formula	symmetry	case	functional	band gap of the HSE06 run from which G0W0 starts [eV]
Cs2MnF4	I4/mmm	start: HSE06	DFT (HSE06)	5.16
Fe2GeO4	Fd-3m	start: HSE06	DFT (HSE06)	2.17